First-principles data

Within r2SCAN on HSE06 geometries, a pair made of an interstitial H atom and a substitutional C impurity at the N site in BN [F$\bar{4}$3m] (charge -1, spin 1/2, about Cs symmetry, nucleus: B with 1 C at 1.56 Å and 3 N at 1.58 to 1.59 Å, 2.16 Å from the atom with the most spin) (remark: this charge is never the stable one) is found to have an e²qQ/h for ¹¹B of -1.55 MHz and a net unpaired spin inside the atomic Voronoi polyhedron of 0.036 electrons.
A pair made of a substitutional B impurity at the Si site and a substitutional B impurity at the C site in 3C-SiC [F$\bar{4}$3m] (3C polytype, charge +1, spin 1/2, about Cs symmetry, nucleus: B with 3 C at 1.64 Å, part of the defect, 2.51 Å from the atom with the most spin) was studied in HSE06 (remark: probably depends on the cell's size), where its e²qQ/h for ¹¹B equals 3.90 MHz, its electric field gradient asymmetry parameter equals 0.04, its net unpaired spin inside the atomic Voronoi polyhedron equals 0.003 electrons and its integrated p spin density inside the atomic PAW sphere equals 0.003 electrons.